With harmonic transition-state theory on optB88-vdW//rev-vdW-DF2, we obtain for cyclo[C(C(C)(CH2))CCHC(CH2)CHCH](ads) → cyclo[C(C(C)(CH2))CCC(CH2)CHCH](ads) + H(ads) on Ru(10-15) (remark: the same calculation in rev-vdW-DF2 missed its lab check on barriers) a log10 of the forward rate constant in s⁻¹ at 200 °C of 8.9, a log10 of the forward rate constant in s⁻¹ at 300 °C of 9.7, a log10 of the forward rate constant in s⁻¹ at 400 °C of 10.2 and a log10 of the reverse reaction rate per site in s⁻¹ at unit coverages and 300 °C of 7.0.